Simulation summary

palladium(II) selenide (PdSe) (P4_2/m, no. 84) / DFT-r2SCAN / shear modulus 24.8 GPa / Young's modulus of elasticity 68.9 GPa / negative ratio of transverse to axial strain 0.39 / calculated density 7.68 g/cm3 / bulk modulus 103 GPa / universal anisotropy factor AU 0.98; vs expt.: density = 7.8 g/cm³
Sc2TiRh3 (Cmmm) / DFT-r2SCAN / shear modulus 26.5 GPa / Young's modulus of elasticity 75.3 GPa / negative ratio of transverse to axial strain 0.42 / calculated density 7.73 g/cm3 / bulk modulus 158 GPa / universal anisotropy factor AU 21
BaGeTeO6 (P-31c) / DFT-r2SCAN / shear modulus 49.4 GPa / Young's modulus of elasticity 128 GPa / negative ratio of transverse to axial strain 0.30 / calculated density 5.44 g/cm3 / bulk modulus 100 GPa / universal anisotropy factor AU 1.3
BiZnAu5 (P4/mmm, no. 123) / DFT-r2SCAN / shear modulus 23.9 GPa / Young's modulus of elasticity 66.7 GPa / negative ratio of transverse to axial strain 0.40 / calculated density 15 g/cm3 / bulk modulus 110 GPa / universal anisotropy factor AU 0.80